{"formula": "V2WO7", "sg": "P-1", "xc": "r2SCAN+U+rVV10", "total magnetic moment per atom [μ_B/atom]": 0.20}
{"formula": "NaNi3O6", "sg": "Cm", "xc": "r2SCAN+U+rVV10", "remark": "the magnetic order is undecided", "total magnetic moment per atom [μ_B/atom]": 0.10}
{"formula": "In2GeSe2", "sg": "R3m", "xc": "r2SCAN+rVV10", "total magnetic moment per atom [μ_B/atom]": 0.00}
{"formula": "Cs4Cu5Al3F24", "sg": "C2/m", "xc": "r2SCAN+U", "remark": "the magnetic order is undecided", "total magnetic moment per atom [μ_B/atom]": 0.06}
{"formula": "chalcopyrite LiInSe2", "sg": "I-42d", "xc": "HSE06", "total magnetic moment per atom [μ_B/atom]": 0.00}
{"formula": "WSe2", "sg": "Pnma", "xc": "r²SCAN", "total magnetic moment per atom [μ_B/atom]": 0.00}
{"formula": "Co2Rh", "sg": "Pnma", "xc": "r²SCAN", "total magnetic moment per atom [μ_B/atom]": 1.61}
{"formula": "YRhZn", "sg": "Pnma", "xc": "r²SCAN", "total magnetic moment per atom [μ_B/atom]": 0.00}
{"formula": "Y2PtSe4", "sg": "P4/mmm", "xc": "r2SCAN+rVV10", "total magnetic moment per atom [μ_B/atom]": 0.00}
{"formula": "Li2Cu2O3", "sg": "Immm", "xc": "r²SCAN", "total magnetic moment per atom [μ_B/atom]": 0.00}
{"formula": "Na4Li7Cu3SiTe9", "sg": "C2221", "xc": "r²SCAN", "total magnetic moment per atom [μ_B/atom]": 0.00}
{"formula": "Cu2TiO5", "sg": "Cmcm", "xc": "r2SCAN+U", "total magnetic moment per atom [μ_B/atom]": 0.00}